DFT results

Compound  Space group  Case  Method  Remark  Mean outward shift of the defect site's first shell of neighbours [Å]  Largest shift of a host atom [Å]
WMo2SnS8  P3m1  neutral S vacancy (site 1 of 8), 36-atom cell  rVV10  doubtful: the cells may differ in a second way, such as a distortion that only some of them made, so their differences needn't come from the stated change  -0.134  1.872
Ba2Pd4SnSb3  P-4m2  neutral Ba vacancy, 30-atom cell  DFT (r2SCAN)  -  -0.022  0.095